## gas-phase H-loss channel [GaH3(CO)]⁺ → [GaH2(CO)]⁺ + H
ωB97M-V//ωB97X-D3(BJ) results
remark: not checked against measurements
dissociation energy (T = 0 K): 0.11 eV

## surface reaction Si3H8_ads → SiH3SiH2_ads + SiH3_ads on tetragonal WSi2(112), Si termination
optB88-vdW//rev-vdW-DF2 results
remark: not checked against measurements
ΔEr (each adsorbed species calculated separately): -1.38 eV

## single N-for-O substitution in an amorphous oxide with cation composition In:Ga:Zn = 1:2:1, at the oxygen site bound to zinc at 1.87 and 1.91 Å and to indium at 1.99 Å before defect formation
HISS results
remark: a learned potential made the glass; not checked against measurements, and a related check on crystals missed; a single hole may be bound too weakly; one site in one model; includes a lasting rearrangement of the glass
effective electron correlation energy (U): 0.81 eV

## bulk InAs (F-43m) in which 3.12% of the arsenic sites are occupied by selenium (impurity density 5.6×10²⁰ cm⁻³), neutral dopants in a periodic supercell, lattice constants fixed at the undoped r2SCAN+rVV10 values, without SOC
LAK on r²SCAN geometries results
remark: the same calculation in HSE06 missed its lab check
calculated band gap change of the undoped host at the same electron concentration in a jellium background: -0.007 eV

## alpha-quartz SiO2 (P3221), F on O's site next to P on Si's site, charge 0, atom: F with 1 Si at 1.58 Å, part of the defect
HSE06 ΔSCF on r²SCAN geometries results
remark: such values missed their lab check, which had only other elements
F 1s binding energy minus that of fluorine substituting for oxygen in charge state +1: -4.16 eV

## Pca21-phase Hf0.5Zr0.5O2 doped with 3.12% Gd and 3.12% Sc (cation-site basis) and containing 1.56% compensating O vacancies (O-site basis), 0 GPa, one Hf15Zr15GdScO63 quasirandom supercell, spatially uniform +P to −P switching, tetragonal pathway
HSE06 on r²SCAN+rVV10 geometries results
remark: 4f levels left out
calculated VBM–CBM gap (at the transition state): 5.36 eV

## Si (silicon) (Fd-3m), ordered alloy with C on 1 of 32 Si sites, Si31C (I-43m), uncharged cell, stretched in the [111] direction with all other strains free to relax
r2SCAN results
Si-C bond length (most elongated bond of this type) under a tensile strain of 0%: 1.996 angstrom
Si-C bond length (most elongated bond of this type) under a tensile strain of 1%: 2.012 angstrom
Si-C bond length (most elongated bond of this type) under a tensile strain of 2.5%: 2.034 angstrom
Si-C bond length (most elongated bond of this type) under a tensile strain of 5%: 2.074 angstrom
Si-C bond length (most elongated bond of this type) under a tensile strain of 7.5%: 2.132 angstrom
Si-C bond length (most elongated bond of this type) under a tensile strain of 10%: 2.201 angstrom

## vacuum-separated ZrO2 (100) slab containing 8 cation planes and constructed from the tetragonal structure (space group P42/nmc), each surface loses 1 O per 37 Å² cell and gains 2 Cl per O lost, hkl referred to a 3.6 × 3.6 × 5.2 Å cell
one-shot HSE06 on r²SCAN+rVV10 orbitals and geometries results
remark: this method missed its lab check; the k-mesh can miss a band edge
ionisation energy I from bulk Ev (mean of top and bottom faces): 9.71 eV

## a-InGaO (In:Ga = 1:1), O atom (bonded to 3 Ga; 2.66 Å from the defect) at an O vacancy holding one H (charge -1; as H on metal; the missing O was bonded to 2 In and 1 Ga; nearest metals In at 1.8 Å, In at 2.1 Å, Ga at 2.1 Å, In at 3.7 Å and Ga at 3.7 Å)
LAK on r²SCAN geometries results
remark: such values missed their lab check; a learned potential made the glass; metals trap two of the electrons, and in HSE06 such forms are almost never as stable as charge +1
C_Q(¹⁷O): 5.77 MHz

## clean Ru(0001), reaction HfCp(NMe2)3 → Hf(C5H5)(NMe2)2* + NMe2* (HfCp(NMe2)3 = (cyclopentadienyl)tris(dimethylamido)hafnium) at a full inhibitor layer of bis(dimethylamino)dimethylsilane (bound by SiMe2(NMe2)2 → SiC6H17N2* + ½ H2; 1.9 per nm²), 1.57 nm² periodic slab, gas held at 10 Pa
transition-state theory on r²SCAN+rVV10 results
remark: not checked against measurements; an unconfirmed saddle; the inhibitors move aside, over an unknown barrier; with estimated vibrations
log₁₀ of the Arrhenius prefactor for the surface reaction starting from the adsorbed state, in s⁻¹, at 250 °C: 8.4
log10 of the forward rate constant from the adsorbed state (s⁻¹) at 250 °C: -18.2

## a-InZnO (In:Zn = 2:1), O atom (bonded to 3 In and 1 Zn; 2.79 Å from the defect) at interstitial H (charge -1; as H on metal; nearest metals In at 1.8 Å, In at 1.9 Å, Zn at 2.9 Å, In at 3.0 Å and Zn at 3.4 Å)
r2SCAN results
remark: such values missed their lab check; a learned potential made the glass; usually not the lowest form at this charge
C_Q(¹⁷O): -2.78 MHz
asymmetry parameter η of the electric field gradient tensor: 0.46

## the gas-phase reaction Se(OMe)2 → SeH(OMe) + HCHO
transition-state theory on CCSD(T)//PBE0-D3(BJ) results
remark: not checked against measurements
log10(k∞/s⁻¹) at 200 °C: -8.7
log10(k∞/s⁻¹) at 300 °C: -4.8
log10(k∞/s⁻¹) at 400 °C: -2.1